Q: What does DFT (PBEsol) give for the point defect Ni<sub>Sc</sub><sup>0</sup> in ScPd<sub>2</sub>Ni (P4/mmm) (32 atoms/cell)?
A: The mean radial shift ⟨Δr⟩ of the defect's first neighbours (negative if inward) is -0.064 Å and the max. displacement of host atoms is 0.090 Å.

Task: estimate the r2SCAN meta-GGA result for the point defect Hg<sub>Te</sub><sup>0</sup> (site 3 of 3) in Hg<sub>7</sub>STe<sub>6</sub> (I-4m2) (28 atoms/cell).
Answer: mean radial shift ⟨Δr⟩ of the defect's first neighbours (negative if inward) 0.027 Å and max. displacement of host atoms 0.064 Å

Task: estimate the r2SCAN meta-GGA result for a neutral O vacancy in La4Sn2O (P21/m) (28-atom cell).
Answer: mean radial shift ⟨Δr⟩ of the defect's first neighbours (negative if inward) -0.043 Å and max. displacement of host atoms 0.175 Å

Q: What does r2SCAN meta-GGA give for the point defect Va<sub>Sn</sub><sup>0</sup> (site 1 of 4) in ordered Sn<sub>0.5</sub>Ge<sub>0.0625</sub>Si<sub>0.4375</sub> (P-4) (32 atoms/cell)?
A: The mean radial shift ⟨Δr⟩ of the defect's first neighbours (negative if inward) is 0.081 Å and the max. displacement of host atoms is 0.118 Å.

Task: estimate the rVV10 result for the point defect Va<sub>Ga</sub><sup>0</sup> (site 1 of 7) in InGa<sub>7</sub>Te<sub>2</sub>Se<sub>6</sub> (P1) (32 atoms/cell).
Answer: mean radial shift ⟨Δr⟩ of the defect's first neighbours (negative if inward) 0.094 Å and max. displacement of host atoms 0.905 Å

Q: What does r2SCAN meta-GGA give for the point defect Va<sub>Au</sub><sup>0</sup> (14-fold site) in SrAu<sub>10</sub>Zn<sub>2</sub> (P-1) (26 atoms/cell)?
A: The mean radial shift ⟨Δr⟩ of the defect's first neighbours (negative if inward) is -0.030 Å and the max. displacement of host atoms is 0.175 Å.

Q: What does r2SCAN meta-GGA give for the point defect Va<sub>Al</sub><sup>0</sup> in RuRhAlSi (F-43m) (32 atoms/cell)?
A: The mean radial shift ⟨Δr⟩ of the defect's first neighbours (negative if inward) is 0.015 Å and the max. displacement of host atoms is 0.062 Å.

Q: What does r2SCAN meta-GGA give for the point defect Va<sub>Pd</sub><sup>0</sup> in PdPtGe (P31m) (27 atoms/cell)?
A: The mean radial shift ⟨Δr⟩ of the defect's first neighbours (negative if inward) is -0.012 Å and the max. displacement of host atoms is 0.127 Å.

Task: estimate the r2SCAN meta-GGA result for a neutral Si vacancy (site 3 of 6) in SnSi6C4Ge3 (Cm) (42-atom cell).
Answer: mean radial shift ⟨Δr⟩ of the defect's first neighbours (negative if inward) -0.377 Å and max. displacement of host atoms 0.416 Å

Task: estimate the r2SCAN meta-GGA result for a neutral Pb vacancy (site 2 of 3) in Pb3SnSeTe3 (Pmm2) (32-atom cell).
Answer: mean radial shift ⟨Δr⟩ of the defect's first neighbours (negative if inward) -0.028 Å and max. displacement of host atoms 0.113 Å

Task: estimate the r2SCAN meta-GGA result for a neutral S vacancy (next to 3 Cd and 1 Zn) in Cd3Zn2S2Te3 (Cm) (30-atom cell).
Answer: mean radial shift ⟨Δr⟩ of the defect's first neighbours (negative if inward) -0.226 Å and max. displacement of host atoms 0.746 Å

Task: estimate the r2SCAN meta-GGA result for a neutral Cu vacancy (site 3 of 3) in Ba2Cu4GeSb3 (P-4m2) (30-atom cell).
Answer: mean radial shift ⟨Δr⟩ of the defect's first neighbours (negative if inward) 0.079 Å and max. displacement of host atoms 0.185 Å

Q: What does r2SCAN meta-GGA give for a neutral S vacancy (site 2 of 6) in Pb5Sn3S8 (Pmm2) (32-atom cell)?
A: The mean radial shift ⟨Δr⟩ of the defect's first neighbours (negative if inward) is -0.122 Å.

Q: What does r2SCAN meta-GGA give for the point defect Ni<sub>Co</sub><sup>0</sup> in FeCo<sub>2</sub>PtNi<sub>4</sub> (Pmmm) (32 atoms/cell)?
A: The mean radial shift ⟨Δr⟩ of the defect's first neighbours (negative if inward) is -0.001 Å and the max. displacement of host atoms is 0.016 Å.

Task: estimate the r2SCAN meta-GGA result for the point defect Va<sub>Sc</sub><sup>0</sup> (16-fold site) in Sc<sub>3</sub>Ni<sub>7</sub>P<sub>4</sub> (C2/m) (28 atoms/cell).
Answer: mean radial shift ⟨Δr⟩ of the defect's first neighbours (negative if inward) -0.011 Å and max. displacement of host atoms 0.079 Å

Q: What does r2SCAN meta-GGA give for the point defect Va<sub>Au</sub><sup>0</sup> (next to 1 Co, 1 Cu and 6 Sn) in CoAu<sub>2</sub>Cu<sub>3</sub>Sn<sub>6</sub> (P3m1) (36 atoms/cell)?
A: The mean radial shift ⟨Δr⟩ of the defect's first neighbours (negative if inward) is -0.082 Å and the max. displacement of host atoms is 0.108 Å.